Simulation summary

Within hybrid DFT (HSE06), TlPbSCl (#2) is found to have a calculated least direct gap of 1.92 eV.